First-principles data

| Formula | Symmetry | Case | Method | Result |
|---|---|---|---|---|
| Si7C | I-42m | at 10 GPa | PET-OMat-S (machine-learned potential) | volume per atom 16 A^3/atom |
| SrAlGaSe4 | Ama2 | - | DFT (PBEsol) | volume per atom 26 A^3/atom |
| SrMgSbH | P3m1 | - | PBEsol on HSE06 bands + spin-orbit coupling | electron mobility (directional average, 300 K) 124.5 cm2/V·s; μn (⊥ c, T = 300 K) 146.9 cm2/V·s; electron mobility (∥ c, 300 K) 79.75 cm2/V·s; orientation-averaged mobility of holes at room temperature 71.49 cm2/V·s; 300 K ab-plane hole mobility μh 85.79 cm2/V·s; mobility of holes in the c direction at room temperature 42.90 cm2/V·s |
| SrPdP | P63/mmc | - | optB88-vdW | enthalpy of formation -1.1 eV/atom |